NaBaSnTaO$_6$ (P4$_2$/mmc) by hybrid DFT (HSE06) -> magnetic moment per atom 0.00 μB per atom
MnIrGa2 (I4/mmm) by DFT (r2SCAN) -> magnetic moment per atom 0.00 μB per atom